Crystal  Symmetry  Theory  D_calc [g/cm^3]  Energy above the lowest-energy combination of other phases [meV atom⁻¹]  Cohesive energy [eV atom⁻¹]  N(EF) [per eV per atom]
Fe3Ac2Si4  Cmcm  r2SCAN  7.07  32  4.83  0.49
Hf3Si5  Cmcm  r2SCAN  8.59  72  5.87  0.21
Ta5B3  P2/m  r2SCAN  14.87  61  7.93  0.30
Ru2ZrO6  Pmn21  r2SCAN  6.39  45  5.92  0.26